Simulation summary

crystal & symmetry & method & plasma frequency [eV] & rms Fermi velocity [×10⁵ m/s] & resistivity times mean free path [×10⁻¹⁶ Ω m²] & lowest plasma frequency [eV] & highest plasma frequency [eV] & resistivity times mean free path along best axis [×10⁻¹⁶ Ω m²] \\
\hline
trigonal MnTi₃C₂As₂ & P3m1, No. 156 & r2SCAN meta-GGA & 3.02 & 3.01 & 17.5 & 2.95 & 3.05 & 17.2 \\